## MgZn3Si4P8 (P-4, tetragonal)
r2SCAN+rVV10 results
mass density: 3.13 g/cm³
energy relative to competing phases: 13 meV per atom
cohesive energy per atom: 3.82 eV/atom

## GaV(BO3)2 (R-3, rhombohedral)
r²SCAN results
mass density: 4.51 g/cm³
energy relative to competing phases: 2 meV per atom
cohesive energy per atom: 6.18 eV/atom